At the r2SCAN+D4 level, Hg2Zn2SeTe3 (space group Pm) shows a theoretical energy of the lowest unoccupied state relative to the highest occupied state of 0.066 eV.
At the SG4 level, ordered GaTe0.75S0.25 (space group #164) shows a theoretical energy of the lowest unoccupied state relative to the highest occupied state of 0.000 eV.
At the HSE12 level, Ag substituting for Bi in rhombohedral BiFeO3 (space group R3c) (1 in 6) shows a theoretical energy of the lowest unoccupied state relative to the highest occupied state of 1.328 eV, a total spin magnetic moment of the cell of 0.000 Bohr magnetons and a maximum local spin moment of 4.140 Bohr magnetons.
At the PBEsol level, an As_{Te} center (site 1 of 3) in ordered Cd0.5Hg0.5S0.25Te0.75 (space group #25) (1/12 substitution) shows a theoretical energy of the lowest unoccupied state relative to the highest occupied state of 0.000 eV.
According to rVV10, a neutral Sb vacancy (site 1 of 6) in BiInSb6Te12 (space group P1) (40-atom cell) has a theoretical energy of the lowest unoccupied state relative to the highest occupied state of 0.000 eV.
At the DD-r2SCANH level, an Au_{Zn} center in ZnO (1/18 substitution) shows a theoretical energy of the lowest unoccupied state relative to the highest occupied state of 1.861 eV, a total spin magnetic moment of the cell of 1 Bohr magnetons and a maximum local spin moment of 0.367 Bohr magnetons.
According to AM05, a Sb_{In} (q = 0) center (next to 3 P and 1 Sb) in Ga4In2P3Sb3 (space group #156) (periodic cell with 48 atoms) has a theoretical energy of the lowest unoccupied state relative to the highest occupied state of 0.000 eV.
According to rVV10, a K_{i} (q = 0) center in Cu3KSe2 (space group #12) (periodic cell with 36 atoms) has a theoretical energy of the lowest unoccupied state relative to the highest occupied state of 0.000 eV.